First-principles data

a regular Si-O bond near the interface of amorphous SiO2 on amorphous InGaZnO4 (model 2), 2.1 Å into the amorphous SiO2 from interface 1, total charge 0, reaction: Si-O + H2O → Si-OH + H-O; r²SCAN+rVV10 (remark: one path at one site in one model; may include a change elsewhere in the stack; not checked against measurements); forward barrier 1.69 eV; reverse barrier 1.14 eV; reaction energy (final less initial state) 0.55 eV
bare Ru(0001) facet, reaction C5H5* + H* → CpH (ligand's removal by adsorbed hydrogen; following CpH → C5H5* + H*), lateral cell area of 1.01 nm²; transition-state theory on r²SCAN+rVV10 (remark: not checked against measurements; the products lie above the transition state); log10 of the rate constant of crossing the barrier in s⁻¹ (100 °C) 1.2; log10 of the rate constant of crossing the barrier in s⁻¹ (200 °C) 3.7; log10 of the rate constant of crossing the barrier in s⁻¹ (300 °C) 5.4; log10 of the rate constant of crossing the barrier in s⁻¹ (400 °C) 6.6
otherwise hydrogen-terminated 4H-SiC(0001) surface with steps one bilayer high, reaction SiH3* → SiH2* + H* (decomposition of an adsorbed fragment; the group's H moves to a surface C atom that is two bonds from its site) at two neighbouring atoms of a step's edge (C-SiH3 and bare C), lateral cell area of 2.62 nm²; transition-state theory on rev-vdW-DF2//r²SCAN+rVV10 (remark: r2SCAN+rVV10 missed its lab check on barriers); log10 of the rate constant of crossing the barrier in s⁻¹ (1100 °C) 11.1; log10 of the rate constant of crossing the barrier in s⁻¹ (1350 °C) 11.4; log10 of the rate constant of crossing the barrier in s⁻¹ (1600 °C) 11.6
bare m-ZrO2(-111) surface, surface O atom (bonded to 3 Zr, and to Mo of the adsorbate; 1.2 Å below the adsorbate-free surface's top heavy atom) beside the adsorbed product of the step MoO2Cl2 → MoO2Cl* + Cl*, adsorbed at an areal density of 0.75/nm²; HSE06 ΔSCF on r²SCAN+rVV10 geometries (remark: its lab check passed, but had no case like this; the product may have lower forms); core-level O 1s binding energy (from the vacuum level of the adsorbate-free surface, calibrated to one measured line) 535.34 eV; core-level O 1s binding-energy shift (relative to the substrate's own line) 0.17 eV